hydroxylated monoclinic ZrO2(-111) surface (4.5 bridging OH/nm²), F atom (in C2F3O2; bonded to C, and to Zr of the surface) of reacted CF3COOH (split into C2F3O2 (on Zr) and H (on O)), surface coverage 0.75 nm⁻² by r²SCAN on r²SCAN+rVV10 geometries (remark: other products may be lower) => ground-state QTAIM charge of F -0.68 e, F Bader charge (core-hole state, incl. hole charge) 0.04 e, screening electrons gained by the adsorbate with the core hole (Bader count, which overstates charge transfer) 0.10
clean Si-Co-Si trilayer-terminated CoSi2(111), F atom (in F4Mo; bonded to Mo; one of 3 alike) of reacted MoF6 (split into F4Mo (on Co and Si) and 2 × F (on Si)), surface coverage 0.91 nm⁻² by r²SCAN on r²SCAN+rVV10 geometries (remark: other products may be lower) => ground-state QTAIM charge of F -0.58 e, F Bader charge (core-hole state, incl. hole charge) 0.02 e, screening electrons gained by the adsorbate with the core hole (Bader count, which overstates charge transfer) 0.80, full span of initial-state F 1s XPS shifts within the set of like atoms (highest − lowest) 0.19 eV